Formula; System; Method; Remark; Result
Ru(0001) with 1 ML of H in fcc sites; "surface Ru atom (bonded to 2 H and 9 Ru, and to 2 C of the adsorbate; 0.2 Å above the adsorbate-free surface's top heavy atom) beside reacted C2H2 (turned into C2H3 (with H from the slab, on Ru)), θ = 0.99 nm⁻²"; r²SCAN+rVV10; other products may be lower; "bond length Ru-H 1.83 Å; shortest bond length Ru-Ru 2.66 Å; longest bond length Ru-Ru 2.75 Å; shortest bond length Ru-C (to the adsorbate) 2.17 Å; longest bond length Ru-C (to the adsorbate) 2.30 Å"
AlH2Cl on the Al/Sc-terminated (111) surface of Al3Sc; -; rev-vdW-DF2; some starts fell apart, so it may be short-lived; "zero-point energy change on adsorption 0.05 eV; net Bader charge on the adsorbate -0.71 e; work function change on adsorption (one adsorbate per 1.16 nm²) 0.52 eV; highest harmonic wavenumber of the adsorbate 1516 cm-1"
InGaZnO4 in the amorphous state; "O atom (bonded to 1 In and 2 Ga; 3.90 Å from the defect) at an O vacancy holding two H (charge +2; as one H on metal and a hydroxyl; the missing O was bonded to 3 In and 1 Zn; nearest metals In at 2.0 Å, In at 2.3 Å, In at 2.4 Å, Zn at 2.4 Å and Zn at 3.0 Å)"; LAK on r²SCAN geometries; "such values missed their lab check; a learned potential made the glass"; quadrupole coupling C_Q of ¹⁷O -3.32 MHz
a-In–Ga–Zn–O with cation ratio In:Ga:Zn = 1:3:2; "O atom (bonded to 2 In and 2 Ga; 3.59 Å from the defect) at an O vacancy holding two H (charge +2; as one H on metal and a hydroxyl; the missing O was bonded to 1 In, 1 Ga and 2 Zn; nearest metals Ga at 1.7 Å, Zn at 2.1 Å, Zn at 2.3 Å, In at 2.8 Å and Ga at 3.5 Å)"; LAK on r²SCAN geometries; "such values missed their lab check; a learned potential made the glass"; quadrupole coupling C_Q of ¹⁷O -1.63 MHz
amorphous SiO2 with 4.1 OH per nm²; "pentakis(dimethylamido)tantalum adsorbed on a full inhibitor layer of (dimethylamino)trimethylsilane (bound by SiMe3(NMe2) + H* → SiC3H9* + C2H7N; 2.8 per nm²), less one molecule per cell,, 1.45 nm² cell, gas at 10 Pa"; transition-state theory on rev-vdW-DF2//r²SCAN+rVV10; "not checked against measurements; one patch of a glass that a learned potential made; the slab has a lower form; with estimated vibrations"; log10 of the equilibrium fractional coverage by the intact molecule, ignoring reactions (250 °C) -10.8
process e⁻ + V(NH2)4 → V(NH2)3 + NH2⁻ (dissociative attachment, gas phase); -; CCSD(T)//ωB97X-D3(BJ); "not checked against measurements; some of this molecule's thresholds have a large triples correction"; thermochemical threshold energy at 0 K 2.73 eV
gaseous GaI3; name: gallium triiodide; binary-encounter-Bethe (BEB) theory on Hartree-Fock orbitals with an ωB97M-V threshold; not checked against measurements; "peak total electron-impact ionization cross section 17.7 Å²; electron energy at the peak of the ionization cross section 56 eV"
a-Si3N4 with an areal density of 4.3 per nm² for NH2 and 4.3 per nm² for NH; "reaction N-H* + Hf(NMe2)4 → N-Hf(NMe2)3* + HNMe2 (Hf(NMe2)4 = tetrakis(dimethylamido)hafnium) at a full inhibitor layer of HCOOH (bound by HCOOH + NH2* → CHO2* + NH3; 4.3 per nm²), less one molecule per cell,, 1.16 nm² supercell, gas pressure 10 Pa"; transition-state theory on HSE06-D3(BJ)//r²SCAN+rVV10; "not checked against measurements; an unconfirmed saddle; its edge-sharing tetrahedra may be unusually reactive; one patch of a glass that a learned potential made; the slab has a lower form; with estimated vibrations"; "Arrhenius activation energy of the reaction from the adsorbed state (250 °C) 0.77 eV; log10 of the rate constant of the reaction from the adsorbed state in s⁻¹ (250 °C) 5.7; log10 of the reverse rate constant in s⁻¹ (250 °C) 7.6; log10 of the reaction probability per collision (250 °C) -6.7"
the gas-phase dissociative ionization e⁻ + norbornadiene → C7H7 (SMILES C1=CC2C=C[C]1C2) + H⁺ + 2 e⁻; parent molecule: bicyclo[2.2.1]hepta-2,5-diene; PBE0-D3(BJ)//ωB97X-D3(BJ); -; thermochemical threshold energy at 0 K 18.13 eV
half-monolayer (2×1) phase of O in triply coordinated sites on Mo(110); C atom (bonded to H and 2 C) of intact adsorbed hexafluoroacetylacetone (enol), θ = 0.89 nm⁻²; r²SCAN ΔSCF on r²SCAN+rVV10 geometries; "not checked against measurements; at best metastable, as a reacted form is lower"; "core-level C 1s binding-energy shift (relative to C bonded to H and 2 C in gaseous Hhfac, after adding the adsorbate-free surface's work function) -2.46 eV; initial-state part of the C 1s shift (relative to C bonded to H and 2 C in gaseous Hhfac, after adding the adsorbate-free surface's work function) 0.11 eV; final-state (screening) part of the C 1s shift (relative to C bonded to H and 2 C in gaseous Hhfac, after adding the adsorbate-free surface's work function) -2.57 eV"
the reaction Mo((CH3)3CN)2(N(CH3)2)(NH2)* → Mo((CH3)3CN)2(N(CH3)2)(NH)* + H* on Mo/N-terminated β-Mo2N(001); -; RPBE//rev-vdW-DF2; the program warned about an electronic state; activation barrier from the adsorbed reactant 1.52 eV
unimolecular decomposition of SiCl2Br2(g) to SiClBr2(g) and Cl(g); -; CCSD(T)//ωB97X-D3(BJ); not checked against measurements; bond dissociation energy at 0 K 4.56 eV
gas-phase reaction cyclo[CH2CH2CH2CH2CH2CH2] → cyclo[CH2CH2CH2CH2CH2CH] + H; -; a collision-limit estimate on ωB97M(2)//PBE0-D3(BJ) with Lindemann falloff; not checked against measurements; log10 of an upper bound on the rate constant in s⁻¹ (300 °C, in 100 Pa of N2) -19.8
aqueous [Hf(NO2)(OH)3(H2O)2]; "distorted octahedral, singlet, ligand bound by 1 O; ligand, in any protonation state: nitrite"; B3LYP-D4/C-PCM with no outer waters; -; "O-H bond length of the most positive H 0.971 Å; zero-point energy 246.8 kJ/mol; coordination number of Hf 6"
near-interface As dangling bond back-bonded to one Al, one Ga and one In in Al2O3/As-terminated In0.5Ga0.5As(001); 1.1 Å into the In0.5Ga0.5As from interface 1, the upper As-terminated (001) face of In0.5Ga0.5As against Al2O3, total charge 0, reaction: among the atoms of As• + HF, a step that breaks F-H and forms As-H; RPBE; "one path at one site in one model; not checked against measurements"; "energy of the initial state relative to the neutral dangling bond alone and HF in the gas 0.70 eV; energy of the final state relative to the neutral dangling bond alone and HF in the gas 0.04 eV; reaction energy from separated reactants to separated products 0.82 eV"
Au single atom + V_S(top) + V_S(bottom), nearest pair, in free-standing 1T-HfS2 monolayer; -; HSE06+rVV10 on r²SCAN+rVV10 geometries; the same calculation in r2SCAN+rVV10 missed its lab check; "binding energy (at its deepest site, against the free atom, positive if bound) 4.30 eV; energy relative to the free atom (at the transition state for passing through) -2.91 eV; energy relative to an adatom on the pristine sheet (at its deepest site) -3.30 eV; energy relative to an adatom on the pristine sheet (at the transition state for passing through) -1.91 eV"
a-In–Ga–Zn–O with cation ratio In:Ga:Zn = 3:1:2; "O atom (neighbours In at 2.10 Å (which has 5 O), In at 2.18 Å (6 O), In at 2.25 Å (5 O), In at 2.32 Å (5 O); 1.45 Å from the defect) at an O vacancy holding one H (charge -1; as H on metal; the missing O was bonded to 3 In and 1 Zn; nearest metals Zn at 1.7 Å, In at 2.1 Å, In at 2.4 Å, In at 2.5 Å and In at 3.5 Å)"; HSE06 on r²SCAN geometries; "such values missed their lab check; a learned potential made the glass; it may ionize in a larger cell; metals trap two of the electrons, and in HSE06 such forms are almost never as stable as charge +1; the sign means little, as η is near 1"; "quadrupole coupling C_Q of ¹⁷O -3.08 MHz; field-gradient asymmetry η 0.93"
unimolecular decomposition of AlF(NH2)2(g) to Al(NH2)2(g) and F(g); -; r²SCAN-D4//ωB97X-D3(BJ); not checked against measurements; bond dissociation energy at 0 K 6.73 eV
CsCl-type NiAl(110) / one sheet of 2H-TaS2 / CsCl-type NiAl(110) junction; stack given bottom to top, 4:5:4 coincidence cells, strain up to 1.4%, sequential in-plane rotations 25° then 25° of the close-packed rows relative to the layer below, sheet referenced to its zigzag rows; r²SCAN+rVV10; an idealized interface; "interlayer spacing (between the lower NiAl and the 2H-TaS2) 2.27 Å; shortest Al-S distance (between the lower NiAl and the 2H-TaS2) 2.51 Å; shortest Al-Ta distance (between the lower NiAl and the 2H-TaS2) 3.81 Å; shortest Ni-S distance (between the lower NiAl and the 2H-TaS2) 2.23 Å"
a-In–Ga–Zn–O with cation ratio In:Ga:Zn = 5:1:3; "O atom (bonded to 2 In and 2 Zn; 2.69 Å from the defect) at an O vacancy holding two H (charge +2; as one H on metal and a hydroxyl; the missing O was bonded to 2 In and 1 Zn; nearest metals In at 2.0 Å, In at 2.1 Å, Zn at 2.3 Å, In at 3.2 Å and Zn at 3.3 Å)"; DFT-r2SCAN; "not checked against measurements; a learned potential made the glass; without the cell's charged background, about 0.2 eV higher per unit of positive charge; with the core hole its sign may differ"; "initial-state O 1s binding-energy shift (relative to its element's mean in the defect-free film) 0.15 eV; initial-state O 1s binding-energy shift (relative to the same atom without the defect) 0.31 eV"
gaseous As(NMe2)3; name: tris(dimethylamino)arsine; ωB97X-D3(BJ); -; "shortest As-N distance (center to ligand) 1.836 Å; longest As-N distance (center to ligand) 1.860 Å; smallest N-As-N angle 95 degrees; largest N-As-N angle 108 degrees"
bare W(110); "reaction OctSH → C8H17S* + H* (by C-H scission; OctSH = 1-octanethiol), 1.48 nm² cell, gas at 10 Pa"; transition-state theory on optB88-vdW//r²SCAN+rVV10; "r2SCAN+rVV10 missed its lab check on sticking probabilities; crowded by its periodic images; with estimated vibrations"; log10 of the rate constant of the reaction from the adsorbed state in s⁻¹ (250 °C) 4.4
slab model of the orthorhombic Pca21 HfO2 (011) surface (free-standing, 8 cation layers); spontaneous polarization along c, positive termination takes up 1 NH2⁻ and negative termination 1 H⁺, both per 37 Å²; one-shot HSE06 on r²SCAN+rVV10 orbitals and geometries; "not checked against measurements; rough, as the bare film leaves this phase"; energy change from the bare film (per pair of charges put on the faces, taking up NH3, negative if favorable) -0.263 eV
the reaction CCHC* → CHC* + C* on Rh(111) precovered with 4.0 CO per nm²; 1.01 nm² cell; rev-vdW-DF2; this method missed its lab check on clean surfaces' barriers; "activation barrier from the adsorbed reactant 1.22 eV; reverse activation barrier from the separately adsorbed products 1.07 eV; energy of the transition state less that on the clean surface, both relative to the gas 0.17 eV"